Zr on Ga's site next to a vacancy of Ga in beta-Ga2O3 (C2/m) (in its lowest form at each charge) was studied in DD-r2SCAN (remark: its two charges lie on unlike sites or axes; not checked against measurements), where its transition level (0/−2) above Ev equals 2.74 eV, its linear pressure coefficient of ε(0/-2) − E_VBM equals 13 meV/GPa and its pressure coefficient of EC − ε(0/-2) equals 32 meV/GPa. The (Ge_Si + V_C) complex in 4H-carborundum (Si at the h site, C at the k site, total moment 0 μB for q = 0 and 1 μB for q = -1, metastable geometry for q = -1) was studied in HISS (remark: this method missed its lab check), where its acceptor level (0/−1) above Ev equals 3.05 eV and its acceptor level (0/−1) below Ec equals 0.63 eV. Se_O in m-zirconium(IV) oxide (O sublattice position coordinated by 3 Zr atoms, mean separation 2.09 Å, total spin magnetization 0 μB (charge state 0), 1 μB (charge state -1)) was studied in r2SCAN meta-GGA (remark: one charge would lose its carrier to a band; this method missed its lab check), where its acceptor level (0/−1) above Ev equals 4.20 eV and its acceptor level (0/−1) below Ec equals -0.05 eV. Within DD-PBE0 on r2SCAN geometries, an extra Y atom in amorphous fluorosilicate glass (SiOF) with 7% F (energetically preferred site of each cell, arithmetic mean over cells) (remark: not checked against measurements; the glass is a bond-switching model) is found to have a transition level (+3/+1) above Ev of 5.03 eV.